Task: estimate the r2SCAN result for the (110) facet of Ti₅Ru₃ [P4/mmm, tetragonal] (6.5 Å thick).
Answer: E_vac − EF 4.38 eV

Task: estimate the LDA result for the (100) facet of BaCu₂Sb₂ [P4/nmm, tetragonal] (4.6 Å thick).
Answer: E_vac − EF 3.82 eV

Q: What does vdW-DF-cx give for the (010) surface of CrIrNi [P21/m] (10.4 Å film)?
A: The E_vac − EF is 5.02 eV.

Task: estimate the PBEsol result for Ge_Ga (next to 1 In, 2 S and 1 Se) in a sheet of In₃Ga₃SSe₅ (1/9 substitution) (remark: doubtful).
Answer: E_vac − EF 4.64 eV

Q: What does HSE06 give for the (001) facet of Nb₆Mo₅Rh [Immm, orthorhombic] (20.3 Å thick)?
A: The E_vac − EF is 4.60 eV.

Task: estimate the SOGGA result for the (11-20) surface of ScPtNiGa [P63mc] (10.4 Å film).
Answer: E_vac − EF 4.25 eV

Task: estimate the LDA result for a (100) film of FeIr2Pt (about 8 Å thick, with Co for the outermost Fe).
Answer: E_vac − EF 5.49 eV

Q: What does r2SCAN give for the (110) facet of TiNb₂V [F-43m, cubic] (9.0 Å thick)?
A: The E_vac − EF is 4.32 eV.

Task: estimate the HSE06 result for the (010) facet of Y₄Co₄Ga [C2/m, monoclinic] (6.0 Å thick) (remark: doubtful).
Answer: E_vac − EF 3.43 eV

Task: estimate the PBEsol result for the (100) facet of FeCo₈ [I4/mmm, tetragonal] (14.8 Å thick).
Answer: E_vac − EF 4.51 eV

Task: estimate the LDA result for a (001)-oriented film of Ba₂LaO₃ (≈12-Å-thick layer, indices in the ordered crystal's lattice basis).
Answer: E_vac − EF 2.56 eV

Task: estimate the optB88-vdW result for the (100) facet of TaFe₂Pt [I-4m2, tetragonal] (5.6 Å thick).
Answer: E_vac − EF 4.38 eV

Task: estimate the GAM result for the (100) facet of NiZrGeAs [P4/nmm, tetragonal] (5.6 Å thick).
Answer: E_vac − EF 4.26 eV

Q: What does PBEsol give for the (010) facet of SrPdNiGa₅ [Imm2, orthorhombic] (10.7 Å thick)?
A: The E_vac − EF is 3.98 eV.

Q: What does PBEsol give for the (110) facet of Ti₂CO [I4₁/amd, tetragonal] (9.0 Å thick)?
A: The E_vac − EF is 3.18 eV.

Q: What does HSE06 give for the (110) surface of La2ZnIn [P4/mmm] (5.3 Å film) (remark: doubtful: the cells may differ in a second way, such as a distortion that only some of them made, so their differences needn't come from the stated change)?
A: The E_vac − EF is 2.99 eV.